Computed values

Compound & Functional & Calculated E$_g$ (direct) [eV] & experiment \\
\hline
SeZn & rSCAN & 1.875 & band gap = 2.7 eV (bulk) \\